BLYP gives the (10-10) face of BaRh2Sn (P63/mmc) (3.9 Å thick film) a density of states within about 0.2 eV of the Fermi level of 1.058 states/eV per atom.
HSE06@PBE gives the (110) face of rubidium fluosilicate (Fm-3m) (5.9 Å thick film) a calculated band gap of 8.63 eV.
LDA gives a neutral N vacancy (next to 2 In and 4 Sc) in YSc4In3N8 (C2/m) (32-atom cell) a calculated widest gap near the Fermi level of 0.528 eV and a calculated gap between filled and empty levels of 0.000 eV.
HSE06 gives the (11-20) surface of Mg2Pb3S3Se2 (R3m) (6.0 Å film) an ionization potential of 4.91 eV.
HSE06 gives Al6AsSb5 (C2) a calculated widest gap near the Fermi level of 1.691 eV and a calculated gap between filled and empty levels of 1.691 eV.
PBEsol gives the (11-20) face of Mg2B (P-3m1) (6.3 Å thick film) a density of states within about 0.2 eV of the Fermi level of 0.394 states/eV per atom.
HSE06 gives the (0001) face of triiron silicide (P63/mmc) (6.1 Å thick film) (remark: doubtful) a work function of 4.68 eV.
HSE06 predicts that the (11-20) face of CaPdSeO6 (P312) (7.5 Å thick film) has a calculated smallest direct gap of 1.925 eV.
HSE06 gives AgZn2 (P63/mmc) a calculated band gap of 0.00 eV.
LDA predicts that NaLiAg4Cl6 (Cmmm) has a hole mass (harmonic mean over directions) of 0.629 m_e.
r2SCAN-L predicts that MgPdGa (P-62m) has a formation energy of -0.53 eV/atom.
LDA gives the (100) face of Cr8N (P42/mnm) (12.4 Å thick film) a density of states within about 0.2 eV of the Fermi level of 1.029 states/eV per atom.
HSE06 gives the (11-20) surface of Be2Hf (P6/mmm) (5.6 Å film) (remark: doubtful: it includes the strain energy of another functional's geometry) a surface energy of 2.71 J/m2.
rev-vdW-DF2 predicts that a substitutional In impurity at the Pb site (InPb) (site 1 of 2) in PbCdSe2 (C2/m) (1/12 substitution) (remark: doubtful: it includes the strain energy of another functional's geometry) has a substitution energy of 0.45 eV.
rMS-RPBEl predicts that the (11-20) face of AgCu (R-3m) (8.3 Å thick film) (remark: doubtful) has a density of states within about 0.2 eV of the Fermi level of 0.318 states/eV per atom.
HSE06 gives a neutral Te vacancy (VTe) (site 2 of 5) in ordered Mg0.8Cd0.2Te (R3m) (supercell size: 30 atoms) a calculated widest gap near the Fermi level of 1.915 eV and a calculated gap between filled and empty levels of 1.915 eV.
r2SCAN predicts that the (100) face of Ti2NbAl5 (I4/mmm) (3.9 Å thick film) has a surface energy of 1.89 J/m2.
PET-MAD-S 1.6 (machine-learned potential) gives Ti8CdCu3 (C2/m) a bulk modulus of 111 GPa.
r2SCAN gives the (10-10) surface of Zr3IrGa5 (P-62m) (17.2 Å film) a surface energy of 1.50 J/m2.
WC predicts that the (110) face of YWC2 (Pnma) (5.8 Å thick film) (remark: doubtful: it includes the strain energy of another functional's geometry) has a surface energy of 2.61 J/m2.
r2SCAN gives a neutral La-on-Y antisite in LaYAsSb (R3m) (28-atom cell, from the pure elements) a formation energy of -0.03 eV.
r2SCAN+SOC gives a substitutional Se impurity at the N site (SeN) (site 6 of 6) in HfZr4TiN6 (P4mm) (1/24 substitution) a density of states within about 0.4 eV of the Fermi level of 0.357 states/eV per atom.
PBEsol+SOC predicts that Cs2RbFeF6 (Fm-3m) has a magnetic moment of 0.50 μB/atom.
HSE06 gives a neutral Al vacancy in InAlAsSb (R3m) (28-atom cell) (remark: doubtful: a hybrid seldom loses a moment, so this one has probably kept a false state from its start) a calculated widest gap near the Fermi level of 0.369 eV, a calculated gap between filled and empty levels of 0.000 eV, a net spin moment of the cell of 0.000 μB and a largest spin moment on one atom of 0.000 μB.